30%-Al AlGaN with Si doping of 10^19/cm³ at a growth temperature of 750 °C and a relative chemical potential Δμ(N) of −1 eV / VASP (PBEsol, Makov-Payne) / log10 of the free electron concentration in cm⁻³: 19.00 / log10([V_cation]_total/cm⁻³), bound vacancies included: 10.42 / donor chemical potential relative to saturation: -0.128 eV